Simulation summary

[r2SCAN+rVV10 with HSE06 band edges] BaTe2 (space group I4/mcm), O on Te's site: zero-phonon transition energy for hole capture by the q = -2 defect = 0.66 eV, Franck–Condon shift for hole capture at charge -2 = 0.57 eV
[r²SCAN] Sc2Rh2Ga3 (space group C2/m), (010) surface, ending in Sc2Rh2Ga3 over Sc2Rh2Ga3: Δz of surface Rh (positive away from the slab center) = -0.13 Å, Δz of surface Ga (positive away from the slab center) = 0.08 Å, Δz of surface Sc (positive away from the slab center) = -0.16 Å
[r²SCAN] tetragonal Al₂GeSe (space group I4̄2d), (101) surface plane, a half-occupied layer of Al termination above Ge, from the bulk band edges: ionization energy = 5.19 eV
[r2SCAN with HSE06 band edges] B-Ta₂O₅, Ru_Ta center (remark: further charges may be stable): emission bandwidth at 300 K for hole capture by a center of charge -1 = 0.58 eV
[r²SCAN] tetragonal CuWTi (space group P4/nmm), (001) surface plane, Ti termination above W: work function φ = 3.44 eV
[HSE] low quartz (SiO₂), nearest-neighbor Zr_Si–Kᵢ pair (remark: shallow levels aren't counted): maximum stable charge = 1 e
[r²SCAN] monoclinic MgAg₂SiSe₃S (space group Cm), (001) surface plane, a half-occupied layer of Ag termination above 2 Se, from the bulk band edges: electron affinity (EA) = 3.69 eV
[r2SCAN+rVV10] monoclinic BiMo₂O₁₀ (space group P2₁/m): single-layer ionization energy (IE) = 7.27 eV, electron affinity of the monolayer = 5.52 eV, net magnetic moment of the monolayer = 1 μB per formula unit, out-of-plane distance between a layer's outermost nuclei = 5.43 Å, basal spacing of the crystal = 4.99 Å, shortest interatomic distance between layers = 2.70 Å
[r²SCAN] Ti6O (space group P-31m), (2-1-11) surface, ending in 3 Ti over O: work function φ = 3.89 eV
[r2SCAN+rVV10 with HSE06 band edges] monoclinic In₂Ba₃P₄ (space group C2/c), In_P center, 8f site at (0.12, 0.33, 0.03) (remark: further charges may be stable): zero-phonon line (ZPL) for electron capture at q = 0 = 1.03 eV, Franck-Condon shift d_FC for capture of an electron by a center of charge 0 = 0.28 eV, ⟨ħω⟩ (e⁻ capture, initial q = 0) = 21 meV, lower bound on the electron–phonon coupling strength (Huang–Rhys S) for electron capture at defect charge 0 = 13.2, classical ΔE_b for nonradiative electron capture at charge 0 = 0.51 eV, free-to-bound emission peak (radiative electron capture, initial q = 0) = 0.75 eV
[r2SCAN+U] Sr₂V₀.₂₆₇Fe₀.₇₃₃O₄ (space group I4/mmm), random substitutional alloy: mean atomic volume = 13.3 Å³ per atom
[r²SCAN] orthorhombic AlMo₂W (space group Ama2), (010) surface plane, a half-occupied layer of Al termination above WMo: Δz of surface Al (positive away from the slab center) = -0.09 Å